{"compound": "α-Al₂O₃", "system": "substitutional H on the O site (H_O), -2 charge state, 1 unpaired spin, H displaced to an interstitial-like position next to a vacancy, without phonon-carrier scattering, isotropic average", "method": "HSE06 (partly with r2SCAN force constants) + T-matrix and Boltzmann transport", "remark": "the same calculation in r2SCAN missed its lab check on dopants that give free carriers; the defect's scattering is probably a little low; leaves out scattering by the defect's spin or reorientation", "κL at 300 K with 1 × 10¹⁷ defects/cm³ [W/mK]": 37.3, "phonon heat conductivity for 1 × 10¹⁸ defects per cubic centimetre at 300 K [W/mK]": 37.1, "phonon contribution to the thermal conductivity at 300 K with 1 × 10¹⁹ defects per cm³ [W/mK]": 34.9, "κL at 300 K with 1 × 10²⁰ defects/cm³ [W/mK]": 24.5, "lattice thermal conductivity at 300 K for a defect concentration of 1 × 10²¹ cm⁻³ [W/mK]": 10.3}